We ran PET-OMat-S (machine-learned potential) on W2Rh2CoAl5 [P-1] (P-1 order) and found that its transverse speed of sound in a polycrystal is 2.842 km/s and its elastic Debye temperature is 391.6 K. When Fe4Cd3Ge [P4/mmm] is calculated with PET-OMat-S (machine-learned potential), the lowest optical phonon at the zone centre (negative if imaginary) is -31.24 cm⁻¹. We ran TPSS on BaSn [Cmcm] (remark: doubtful: it includes the strain energy of another functional's geometry) and found that its energy of formation is -0.79 eV per atom. When nickel(III) sulfide [R-3] is calculated with r2SCAN, the density is 4.658 g/cm³, the mean distance to the nearest neighbour is 2.283 Å, the lattice constant a is 5.815 Å and the mean distance from the S site to its 4 nearest neighbours is 2.297 Å. We ran PBEsol on M-Nb2O5 [I4/mmm] (-2% uniaxial strain along [110]) and found that its energy relative to the unstrained cell is 5.370 meV/atom and its uniaxial stress, positive in tension is -6.112 GPa. We ran r2SCAN+SOC on Ag<sub>3</sub>Sn<sub>5</sub> [Pmmm] and found that its volume is 23.3 Å³ per atom. We ran rVV10 on C<sub>10</sub>H<sub>10</sub>Cl<sub>4</sub>N<sub>2</sub>Pt [C2/m] (at 3 GPa) (remark: without LO-TO splitting) and found that its top optical phonon is 3175 cm⁻¹. We ran mBEEF on TaPt<sub>3</sub>Se<sub>8</sub> [C2/m] (at 6 GPa) and found that its density of states within about 0.4 eV of the Fermi level is 0.305 states/eV per atom. We ran LAK on TiCoNi<sub>2</sub> [P4/mmm] (+2% isotropic strain within the (001) plane) (remark: doubtful) and found that its volume is 12.4 Å³ per atom. When Na2CuSbS4 [Amm2] (-1.5% biaxial strain in the (001) plane) is calculated with PBEsol+DMFT, the theoretical band gap is 0.00 eV. When cotunnite hafnium oxide (+2% [010] uniaxial strain) is calculated with r2SCAN, the lattice constant a is 5.492 Å, the lattice constant b is 3.366 Å, the lattice constant c is 6.410 Å, the density is 11.80 g/cm³, the mean distance to the nearest neighbour is 2.118 Å and the shortest distance from Hf to its first shell of neighbours is 2.115 Å. In the lab, unstrained HfO2 (phase not stated) shows a density of 10.2 g/cm³. When Ba<sub>2</sub>SnAs<sub>2</sub> [Immm] is calculated with OFR2, the density of states within about 0.2 eV of the Fermi level is 0.320 states/eV per atom.